Simulation summary

Compound	System	Theory	Remark	Harmonic vibrational frequency (intensity-weighted average) [1/cm]
hydroxylated α-cristobalite SiO2(101) (single silanols, 4.9 OH/nm²)	band of the bend of CH bonded to two C and Ru (mixed with the C-C stretch of CH bonded to two C and Ru; the 4th highest in wavenumber of 5 such; 2 modes per cell) at the reacting site before the step O-Ru(C5H5)* + H2O + H2O → O-Ru(OH)* + CpH + H2O (earlier: RuCp2 binds at O-H and loses Cp as CpH), computational cell 1.6 nm² in area	DFT-PBEsol	such values missed their lab check in r2SCAN+rVV10	966